Calculated properties

With PBE0-D3(BJ), we obtain for the gas-phase reaction MgBr2 → MgBr + Br a reactant Mg-Br distance to the leaving group of 2.314 Å, a total Wiberg-Mayer bond order to the leaving ligand of 0.43, a relaxed force constant of the bond that breaks of 178 N/m, a Σq_Bader over the atoms of the leaving ligand, reactant state of -0.83 e and a vertical electronic dissociation energy (unrelaxed fragments) of 405 kJ/mol.